Simulation summary

According to HSE, the rhombohedral Co2CuSn4(10-11) surface [R-3m] (10.5 Å thin film) has a vacuum work function of 4.37 eV.
At the GGA-PBEsol level, the (110) surface of BaYAgSe3 [Cmcm] (8.1 Å film) shows a γ_surf of 0.62 J m-2.
At the GGA-PBEsol level, the Mn_Ni defect (next to 12 Ni) in rhombohedral Pd3Ni5 [R-3m] (5% Mn-doped) shows a lattice parameter a of 2.614 Å, a unit-cell edge length c of 49.65 Å, a mean distance between the dopant and its 12 nearest neighbours of 2.536 Å and a lattice volume change on a per-atom basis of 0.479 %.
According to GGA-PBEsol, the monoclinic CaMnF6(010) surface [C2/m] (5.7 Å thin film) has a calculated Eg of 2.01 eV.